DFT results

## ordered MgSe0.5Te0.5(11-20) surface [P3m1], 11.0 Å thick film
SevenNet-0 (machine-learned potential) results
surface energy: 0.31 J/m²

## Au3Zn13 [Amm2], neutral point defect V_Zn (site 1 of 7), cell size N_atoms = 32
PBEsol results
density of states within about 0.4 eV of the Fermi level: 0.287 states/eV per atom

## AgBS2 [I-42d]
HLE17 results
calculated band gap: 3.29 eV

## Cs3RbGd4Se8 [R-3m]
HISS results
mean electron mass: 0.47 electron masses

## EuNiSi2 [Cmcm], point defect Sr_Eu, site fraction 1/8
PBEsol results
remark: not the ground state
density of states within about 0.4 eV of the Fermi level: 1.653 states/eV per atom
spin polarisation near the Fermi level: 74.14 %
net spin moment of the cell: 46.87 μB
largest spin moment on one atom: 6.590 μB

## CaY3Si8 [P-4m2], neutral point defect V_Y (site 2 of 2), 48-site supercell, all Δμ = 0 relative to the elemental phases
r2SCAN results
remark: doubtful
defect formation energy: 3.14 eV

## Ta2AlRh5 [P4/mmm], far pair
PBEsol results
density of states within about 0.4 eV of the Fermi level: 0.359 states/eV per atom
interaction energy of the pair (negative for attraction): 0.784 eV

## TaNbIrAl3 [P6_3mc]
r2SCAN results
density: 9.867 g/cm³
mean distance to the nearest neighbour: 2.624 Å
lattice constant a: 5.150 Å
lattice constant c: 8.017 Å
mean distance from Ta to its 16 nearest neighbours: 3.004 Å
mean distance from Nb to its 16 nearest neighbours: 3.005 Å